Simulation summary

At the DFT-PBEsol level, Cs2TcF6 (11-20) (P-3m1) (d_slab = 12.4 Å) shows a surface formation energy of 0.3 J/m^2.
According to bond-order (force field), SC16 gallium monoarsenide (001) (d_slab = 10.4 Å) has a surface formation energy of 0.8 J/m^2. In the lab, GaAs (zinc-blende, F-43m) shows a surface energy of 0.86 J/m² ((110) face).
At the DFT (r2SCAN) level, Ca2NbN3 (001) (C2/c) (d_slab = 5.3 Å) shows a surface formation energy of 1.3 J/m^2.
According to hybrid DFT (HSE06), La3Pt2NiIn3 (10-10) (P-62m) (d_slab = 19.7 Å) (remark: doubtful: it includes the strain energy of another functional's geometry) has a surface formation energy of 1.2 J/m^2.
According to DFT-PBEsol, ZrV2Ru3 (110) (P4/mmm) (d_slab = 6.3 Å) has a surface formation energy of 2.6 J/m^2.
At the r2SCAN+rVV10 level, Mg2GeSiO6 (010) (P21/c) (d_slab = 5.0 Å) shows a surface formation energy of 1.6 J/m^2.
According to hybrid DFT (HSE06), the (010) surface of TiAl5 (C2/m) (12.8 Å film) (remark: doubtful: it includes the strain energy of another functional's geometry) has a surface formation energy of 0.8 J/m^2.
According to r2SCAN+rVV10, NiSeS (001) (P213) (d_slab = 5.7 Å) (remark: doubtful: it includes the strain energy of another functional's geometry) has a surface formation energy of 0.5 J/m^2.
According to SevenNet-l3i5 (machine-learned potential), B19 MoRh (001) (Pmma) (d_slab = 14.3 Å) has a surface formation energy of 1.9 J/m^2.
According to SOGGA, HNiOCl (11-20) (P63mc) (d_slab = 8.3 Å) (remark: doubtful: it includes the strain energy of another functional's geometry) has a surface formation energy of 0.5 J/m^2.
According to MACE-MPA-0+D3(BJ) (machine-learned potential), Rb2NaMnH6 (11-20) (P-3m1) (d_slab = 11.9 Å) has a surface formation energy of 0.3 J/m^2.
According to DFT-PBEsol, PdAu3In2 (100) (C2/m) (d_slab = 12.0 Å) has a surface formation energy of 1.1 J/m^2.
At the r2SCAN+SOC level, Hf2CN (110) (P4/nmm) (d_slab = 6.8 Å) (remark: doubtful: it includes the strain energy of another functional's geometry) shows a surface formation energy of 1.7 J/m^2.
According to HSEsol+SOC, YSc2S3 (10-10) (P-3m1) (d_slab = 12.9 Å) (remark: doubtful: it includes the strain energy of another functional's geometry) has a surface formation energy of 1.3 J/m^2.
According to hybrid DFT (HSE06), MgLaPdAg (11-20) (R3m) (d_slab = 7.0 Å) (remark: doubtful: it includes the strain energy of another functional's geometry) has a surface formation energy of 0.9 J/m^2.
At the hybrid DFT (HSE06) level, Y3PtPd2Sn3 (10-10) (P-62m) (d_slab = 6.4 Å) (remark: doubtful: it includes the strain energy of another functional's geometry) shows a surface formation energy of 1.3 J/m^2.
According to mBEEF, CaY2Te3 (010) (Immm) (d_slab = 6.1 Å) (remark: doubtful: it includes the strain energy of another functional's geometry) has a surface formation energy of 0.3 J/m^2.
According to PET-OMAD-S (machine-learned potential), Pt3Cu4 (100) (C2/m) (d_slab = 15.6 Å) has a surface formation energy of 1.8 J/m^2.
According to DFT (r2SCAN), LaRhPtAl2 (100) (P4/nmm) (d_slab = 6.5 Å) has a surface formation energy of 1.5 J/m^2.
According to MACE-MPA-0 (machine-learned potential), Sc4ZrAg5 (110) (P4/mmm) (d_slab = 9.5 Å) has a surface formation energy of 1.1 J/m^2.
According to SevenNet-0 (machine-learned potential), Mg2Cd3Se2Te3 (100) (Imm2) (d_slab = 6.7 Å) (remark: doubtful: the cells may differ in a second way, such as a distortion that only some of them made, so their differences needn't come from the stated change) has a surface formation energy of 0.3 J/m^2.
According to DFT (r2SCAN), the (100) surface of CsAuH3 (I4/mmm) (9.3 Å film) has a surface formation energy of 0.2 J/m^2.
According to hybrid DFT (HSE06), MgZrPd2 (110) (Fm-3m) (d_slab = 11.4 Å) (remark: doubtful: it includes the strain energy of another functional's geometry) has a surface formation energy of 1.4 J/m^2.
According to MS-B86bl, MgPtPdGe (110) (F-43m) (d_slab = 6.6 Å) (remark: doubtful: it includes the strain energy of another functional's geometry) has a surface formation energy of 0.9 J/m^2.
At the hybrid DFT (HSE06) level, Ni7Al3 (010) (C2/m) (d_slab = 7.3 Å) (remark: doubtful: it includes the strain energy of another functional's geometry) shows a surface formation energy of 2.3 J/m^2.
According to DFT-PBEsol, Fe2ZnAl (100) (I-4m2) (d_slab = 3.6 Å) has a surface formation energy of 1.8 J/m^2.
At the hybrid DFT (HSE06) level, ZrAuZn2 (110) (F-43m) (d_slab = 4.5 Å) (remark: doubtful: it includes the strain energy of another functional's geometry) shows a surface formation energy of 1.2 J/m^2.
At the DFT (r2SCAN) level, Zr6SiSb2 (10-10) (P-62m) (d_slab = 6.5 Å) shows a surface formation energy of 1.5 J/m^2.
At the DFT (r2SCAN) level, Ti2FeCoSb2 (11-20) (R3m) (d_slab = 6.2 Å) (remark: doubtful) shows a surface formation energy of 1.7 J/m^2.
According to DFT-PBEsol, Y5Ru4Ga (110) (P4/mmm) (d_slab = 9.6 Å) has a surface formation energy of 1.6 J/m^2.
According to vdW-DF-C09, ScNi2Ge2 (100) (I4/mmm) (d_slab = 5.8 Å) (remark: doubtful: it includes the strain energy of another functional's geometry) has a surface formation energy of 2.0 J/m^2.
According to DFT-PBEsol, TaCo2Al5 (100) (I4/mmm) (d_slab = 5.8 Å) has a surface formation energy of 2.3 J/m^2.